Calculated properties

compound	system	theory	remark	result
P at the Σ9 (114)[1-10] symmetric tilt grain boundary in fcc Cu	one solute atom per 1.08 nm²	GGA-PBEsol	only its sign in r2SCAN was checked against measurements; the fracture surfaces are metastable	Rice-Wang change in the work of separation per solute atom (negative if embrittling) (solute at its most stable site on either fracture surface) -0.66 eV
Si at the Σ19 (116)[1-10] STGB in bcc W	0.62 nm² per solute atom	r²SCAN	only its sign was checked against measurements	Rice-Wang change in the work of separation per solute atom (negative if embrittling) (solute left where the cleavage finds it) -0.42 eV; change in the work of separation per area (solute left where the cleavage finds it) -0.11 J/m²